Mn3Ni5 (R-3m), 2.5 GPa
functional: DFT-r2SCAN
remark: doubtful: it relaxed to a cell whose proportions differ from the given one's by over 8%
net magnetic moment μ: 1.82 μB/atom

C6H16CoN10O8 (P-1)
functional: r²SCAN+D3(BJ)
net magnetic moment μ: 0.07 μB/atom

TiFe2Al (P4/mmm)
functional: DFT-PBEsol
net magnetic moment μ: 0.13 μB/atom
observed: TiFe2Al (phase not stated): saturation moment per atom = 0.0275 μB (4.2 K)

C32H22CuN8O4S4 (P1)
functional: rVV10
net magnetic moment μ: 0.01 μB/atom

UBi2 (P4/nmm)
functional: TASK
remark: not the ground state
net magnetic moment μ: 0.74 μB/atom

TiCoNi2 (P4/mmm)
functional: DFT-r2SCAN
net magnetic moment μ: 0.20 μB/atom

BaErP2O8 (P-3m1)
functional: DFT-r2SCAN
net magnetic moment μ: 0.33 μB/atom

IrAlCoCu (P3m1)
functional: DFT-r2SCAN
net magnetic moment μ: 0.45 μB/atom